At the harmonic transition-state theory on optB88-vdW//rev-vdW-DF2 level, the reaction Sc(MeCp)3* → Sc(cyclo[C(CH2)CHCHCHCH])(MeCp)2* + H* on Al/Sc-terminated Al3Sc(111) precovered with 3.4 C2H5 per nm² (2.03 nm² cell) (remark: the same calculation in rev-vdW-DF2 missed its lab check on clean surfaces' barriers; the surface itself rearranges; the layer rearranges into a higher form than its reference, and a lower one may exist; any barrier to entering the layer is left out; may be too fast, as any rise to the separated fragments isn't counted) shows a log10(sr) at 300 °C, with sr the reactive sticking coefficient without blocking by the layer of -5.9. According to harmonic transition-state theory on r²SCAN+rVV10//rev-vdW-DF2, the elementary step W(CH₃)₆* → W(CH₂)(CH₃)₅* + H* on Si-terminated WSi₂(112) (tetragonal phase) at an initial H* coverage of 7.2 nm⁻² (simulation cell of 1.24 nm² in the surface plane) (remark: the same calculation in rev-vdW-DF2 missed its lab check on clean surfaces' barriers; any barrier to entering the layer is left out; only an estimate, as no saddle converged; may be too fast, as any rise to the separated fragments isn't counted) has a log10(sr) at 300 °C, with sr the reactive sticking coefficient without blocking by the layer of -6.0. According to harmonic transition-state theory on RPBE//rev-vdW-DF2, the reaction Ir(MeCp)(cod)* → Ir(cod)* + (MeCp)* on Ir(111) precovered with 5.6 CO per nm² (1.61 nm² cell, cod: 1,5-cyclooctadiene) (remark: DFT didn't follow the whole path; may be too fast, as any rise to the separated fragments isn't counted) has a log10(sr) at 300 °C, with sr the reactive sticking coefficient without blocking by the layer of -31.1. At the harmonic transition-state theory on rev-vdW-DF2 level, CH₃CH₂I* → CH₃CHI* + H* on Rh(111) with 2.5 Me-amd per nm² (1.57 nm² cell, Me-amd: N,N'-dimethylacetamidinate) (remark: this method missed its lab check on clean surfaces' barriers; the barrier may be too high, as the path starts above the reactants' lowest state; any barrier to entering the layer is left out) shows a log10(sr) at 300 °C, with sr the reactive sticking coefficient without blocking by the layer of -4.6. At the harmonic transition-state theory on RPBE//rev-vdW-DF2 level, the elementary step HCOOH* → CHOH* + O* on the Ru(0001) surface precovered by 1.9 chd nm⁻² (1.59 nm² cell, chd: 1,3-cyclohexadiene) (remark: any barrier to entering the layer is left out) shows a log10(sr) at 300 °C, with sr the reactive sticking coefficient without blocking by the layer of -13.4. At the harmonic transition-state theory on optB88-vdW//rev-vdW-DF2 level, Ni(CO)₄* → Ni(CO)₃* + CO* on the Ni/Si-terminated NiSi(111) surface with 7.8 preadsorbed Ni atoms/nm² (simulation cell of 1.16 nm² in the surface plane) (remark: the same calculation in rev-vdW-DF2 missed its lab check on clean surfaces' barriers; the saddle is mainly another motion than the bond's breaking; may be too fast, as any rise to the separated fragments isn't counted) shows a log10 of the fraction of gas-phase collisions with the surface that lead to reaction at 300 °C of 0.0. At the harmonic transition-state theory on RPBE//rev-vdW-DF2 level, the reaction Co(tmeda)Cl2* → Co(tmeda)Cl* + Cl* on Si-terminated CoSi2(111) precovered with 8.1 H per nm² (1.49 nm² cell, tmeda: tetramethylethylenediamine) (remark: the layer has a lower arrangement that the search missed; the barrier may be far too high, as the path may not begin at the reactant's lowest pose; the barrier may be far too high, as the top wasn't joined to the reactant; no saddle, as the path falls straight to the products; may be too fast, as any rise to the separated fragments isn't counted) shows a log10(sr) at 300 °C, with sr the reactive sticking coefficient without blocking by the layer of -8.6. At the harmonic transition-state theory on RPBE//rev-vdW-DF2 level, the elementary step BH₃* → BH₂* + H* on F-covered Mo(321) with 10.8 preadsorbed F atoms per nm² (simulation cell of 1.11 nm² in the surface plane) (remark: any barrier to entering the layer is left out) shows a log10(sr) at 300 °C, with sr the reactive sticking coefficient without blocking by the layer of 0.0. According to harmonic transition-state theory on optB88-vdW//rev-vdW-DF2, the splitting of surface-bound SiH₂I₂ into adsorbed SiHI₂ and one hydrogen adatom on the silicon-terminated (110) face of Mo₃Si precovered with 8.9 chlorine atoms per square nanometer (simulation cell of 1.35 nm² in the surface plane) (remark: the same calculation in rev-vdW-DF2 missed its lab check on clean surfaces' barriers; the barrier may be too high, as the path starts above the reactants' lowest state; the surface itself rearranges; the layer rearranges into a higher form than its reference, and a lower one may exist) has a log10(sr) at 300 °C, with sr the reactive sticking coefficient without blocking by the layer of -24.1. According to harmonic transition-state theory on optB88-vdW//rev-vdW-DF2, elimination of one CH₃CH(CH₂)CH₃ ligand from surface-bound Al(CH₃CH(CH₂)CH₃)2(ethylcyclopentadienyl), leaving Al(CH₃CH(CH₂)CH₃)(ethylcyclopentadienyl)* and CH₃CH(CH₂)CH₃* on the Al-terminated (100) face of NiAl (remark: the same calculation in rev-vdW-DF2 missed its lab check on barriers; no saddle was found on the path) has a log10 of the fraction of gas-phase collisions with the surface that lead to reaction at 300 °C of 0.0. According to harmonic transition-state theory on r²SCAN+rVV10//rev-vdW-DF2, the reaction Cu(P(CH3)3)(acac)* → Cu(acac)* + P(CH3)3* on Al-terminated θ-CuAl2(001) precovered with 1.6 acac per nm² (1.83 nm² cell, acac: acetylacetonate) (remark: the same calculation in rev-vdW-DF2 missed its lab check on clean surfaces' barriers; the saddle has no imaginary mode on a rigid slab; the surface itself rearranges; any barrier to entering the layer is left out; may be too fast, as any rise to the separated fragments isn't counted) has a log10(sr) at 300 °C, with sr the reactive sticking coefficient without blocking by the layer of 0.0. According to harmonic transition-state theory on optB88-vdW//rev-vdW-DF2, the reaction Ru(acac)2(CO)2* → Ru(CH3C(O)CC(CH3)O)(acac)(CO)2* + H* on Al-terminated RuAl(100) precovered with 1.9 CH3CH(CH2)CH3 per nm² (1.61 nm² cell, acac: acetylacetonate) (remark: the same calculation in rev-vdW-DF2 missed its lab check on clean surfaces' barriers; any barrier to entering the layer is left out; may be too fast, as any rise to the separated fragments isn't counted) has a log10(sr) at 300 °C, with sr the reactive sticking coefficient without blocking by the layer of 0.0. According to harmonic transition-state theory on r²SCAN+rVV10//rev-vdW-DF2, the reaction Mo(C6H6)2* → Mo(cyclo[CCHCHCHCHCH])(C6H6)* + H* on Si-terminated tetragonal MoSi2(112) precovered with 1.2 C6H6 per nm² (simulation cell of 1.65 nm² in the surface plane) (remark: the same calculation in rev-vdW-DF2 missed its lab check on clean surfaces' barriers; may be too fast, as any rise to the separated fragments isn't counted) has a log10(sr) at 300 °C, with sr the reactive sticking coefficient without blocking by the layer of -5.1. At the harmonic transition-state theory on RPBE//rev-vdW-DF2 level, the dissociation of adsorbed Si₃H₈ into adsorbed SiH₃SiH₂SiH₂ and adsorbed H on the Si-terminated (011) surface of PtSi (b < a < c setting) precovered with 15.8 Si per nm² (simulation cell of 1.58 nm² in the surface plane) (remark: the search may have missed a lower arrangement of the layer) shows a log10 of the fraction of gas-phase collisions with the surface that lead to reaction at 300 °C of -14.1. According to harmonic transition-state theory on optB88-vdW//rev-vdW-DF2, the reaction RhCl(CO)2* → RhCl(CO)* + CO* on Si-terminated MnP-type RhSi(011) (axes b < a < c) precovered with 20.2 Rh per nm² (simulation cell of 1.58 nm² in the surface plane) (remark: the same calculation in rev-vdW-DF2 missed its lab check on clean surfaces' barriers; the surface itself rearranges; may be too fast, as any rise to the separated fragments isn't counted) has a log10 of the fraction of gas-phase collisions with the surface that lead to reaction at 300 °C of 0.0. At the harmonic transition-state theory on RPBE//rev-vdW-DF2 level, the reaction Ti(N(CH3)2)3(Cp)* → Ti(N(CH3)2)3* + (Cp)* on Si-terminated C54-TiSi2(111) precovered with 4.4 I per nm² (simulation cell of 1.82 nm² in the surface plane) (remark: the layer rearranges into a higher form than its reference, and a lower one may exist; only an estimate, as no saddle converged; may be too fast, as any rise to the separated fragments isn't counted) shows a log10(sr) at 300 °C, with sr the reactive sticking coefficient without blocking by the layer of -38.7. According to harmonic transition-state theory on r²SCAN+rVV10//rev-vdW-DF2, the reaction SiH3N(CH3)2* → SiH2N(CH3)2* + H* on Si-terminated NbSi2(10-12) precovered with 16.3 F per nm² (1.53 nm² cell) (remark: the same calculation in rev-vdW-DF2 missed its lab check on clean surfaces' barriers; the layer has a lower arrangement that the search missed; the surface itself rearranges; the layer rearranges into a higher form than its reference, and a lower one may exist; may include a further rebuilding of the surface; may be too fast, as any rise to the separated fragments isn't counted) has a log10(sr) at 300 °C, with sr the reactive sticking coefficient without blocking by the layer of -7.0.